First-principles data

Compound; Space group; System; Method; Remark; Result
Ru(0001), with a quarter layer of O in hcp hollows (2×2); -; O atom (bonded to C and Si) of intact adsorbed (3-aminopropyl)triethoxysilane, coverage 0.57 per nm²; r²SCAN+rVV10; -; "bond length O-C 1.44 Å; bond length O-Si 1.63 Å; height above the adsorbate-free surface's top heavy atom 3.6 Å"
Ti5Si3; P63/mcm; jump of one host Si atom into a neighboring Si vacancy, 3.88 Å jump with fractional vector 0, -0.39, 0.5; r²SCAN + a wind-force scattering model; "this method missed its lab check; may be far off, as the crystal has few carriers; not relaxed in its magnetic state; the calculated sign isn't robust; its sign is often wrong in transition metals; the jump passes through an intermediate minimum"; "electron-wind coefficient K, the wind's effective charge times the resistivity (negative if pushed along the electron flow) (current along the jump) -45 μΩ cm; electron-wind coefficient K, the wind's effective charge times the resistivity (negative if pushed along the electron flow) (current along c) 46 μΩ cm; electron-wind coefficient K, the wind's effective charge times the resistivity (negative if pushed along the electron flow) (current across c) -115 μΩ cm"
wurtzite GaN alloyed with Ca and Nb at 33.3% and 16.7% of the cation sites, respectively; -; fully relaxed, one Ga₂₄Ca₁₆Nb₈N₄₈ SQS, uniform switching through the layered hexagonal (P6_3/mmc) structure; r²SCAN+rVV10; -; "volume per cation site (at the transition state) 26.41 Å³; c/a ratio (at the transition state) 1.237; theoretical band gap (at the transition state) 1.39 eV"
α-cristobalite SiO₂(101) slab bearing 4.9 single silanols (≡Si-OH) per square nanometer of surface; -; "band of the antisymmetric N-C stretch of CH3 bonded to N (mixed with the rock of CH3 bonded to N; 2 modes per cell) at the reacting site after the step O-SiMe3* + Sn(NMe2)4 → O-Sn(NMe2)3* + SiMe3(NMe2) (earlier: SiMe3(NMe2) binds at O-H and loses NMe2 as HNMe2), 1.6 nm² per periodic cell"; PBEsol; the product may have lower forms; mean length of the stretching bonds 1.455 Å